Within vdW-DF-C09, La4AlIn3O4 [I4mm] (remark: doubtful: it includes the strain energy of another functional's geometry) is found to have an energy relative to the composition-weighted average of LaInO and LaAlO in their P4/nmm forms of 2.597 meV per atom.